Q: What does HSE06 give for Sb4Al4P3As5 in Cm?
A: The calculated smallest direct gap is 0.969 eV.

Q: What does B3PW91 give for monoclinic ScAg3As2O8 in C2/m?
A: The calculated smallest direct gap is 3.102 eV.